With r2SCAN shifted to the HSE06 gap, we obtain for BeMgS$_2$ in I-42d, #122 a refractive index at long wavelengths of 2.10, an electronic permittivity of 4.41, a refractive index at 589 nm of 2.16, a birefringence at long wavelengths of 0.005, a birefringence at 589 nm of 0.005 and a Abbe number of 28.
With r2SCAN shifted to the HSE06 gap, we obtain for BeSrAsH in P3m1, #156 a refractive index at long wavelengths of 2.74, an electronic permittivity of 7.53, a refractive index at 589 nm of 3.01, a birefringence at long wavelengths of 0.164, a birefringence at 589 nm of 0.188 and an onset of direct absorption at 1 per μm of 3.05 eV.
Calculations on CrKP$_2$O$_5$S$_2$ in C2, #5 with r2SCAN shifted to the HSE06 gap yield a refractive index at long wavelengths of 1.75, an electronic permittivity of 3.05, a refractive index at 589 nm of 1.78, a birefringence at long wavelengths of 0.112, a birefringence at 589 nm of 0.143 and a Abbe number of 26.
Calculations on LiGaSnO4 in Imma with r2SCAN shifted to the HSE06 gap yield a refractive index at long wavelengths of 1.83, an electronic permittivity of 3.33, a refractive index at 589 nm of 1.85, a birefringence at long wavelengths of 0.025, a birefringence at 589 nm of 0.026 and a Abbe number of 44.